When 4H-SiC (P63mc) (started as P63mc (form 1)) is calculated with Tersoff (force field), the total-energy difference E − E_R3m is 0.00 meV/atom.